DFT results

With r2SCAN+rVV10, we obtain for a free-standing (110) film of 7 cation layers cut from cubic (Fm-3m) HfO2 (bare, held to its symmetry) (remark: not checked against measurements; keeps its phase only while its symmetry is held; the k-mesh can miss a band edge) an electron affinity measured from the bulk EC to the mean of the two surface vacuum levels of 1.31 eV.